Computed values

HSE gives SrLa2O4 (Fd-3m) a calculated band gap of 5.16 eV.